Computed values

## Sc6TaTe7I7 (No. 143)
r2SCAN+D4 results
magnetic moment: 0.00 μB/atom